Cd6MgMnS4Se4 (P2/m) by GGA-PBEsol => volume 20 Å³ per atom
BaMo3Te3 (P6_3/m) by optB86b-vdW (remark: doubtful: it includes the strain energy of another functional's geometry) => energy of formation -0.6 eV per atom
NbCo2 (Fd-3m), Na at the Nb position (Na_Nb), 1/8 substitution by GGA-PBEsol (remark: doubtful) => net spin moment of the cell 2.945 μB
Ti2IrRh9 (P4/mmm), neutral Rh-on-Ir antisite defect (Rh_Ir), 48-atom host supercell, chemical potentials taken from the elemental phases by optB88-vdW (remark: doubtful: it includes the strain energy of another functional's geometry) => defect formation energy 0.0 eV
W5Mo4, film, in (100) orientation,, ~9 Å thick by BLYP => density of states within about 0.2 eV of the Fermi level 1.030 states/eV per atom
Ba2CuTeO6 (C2/m) by PBE0-1/3 => calculated gap between filled and empty levels 4.885 eV, largest spin moment on one atom 0.799 μB
CdZn4O5 (100) (I-4), d_slab = 11.0 Å by HSE06 => calculated smallest direct gap 2.152 eV
Nb4WMo3 (P4/mmm), Mn at the Mo position (Mn_Mo) (site 1 of 2), 1/12 substitution by r²SCAN => substitution energy 0.6 eV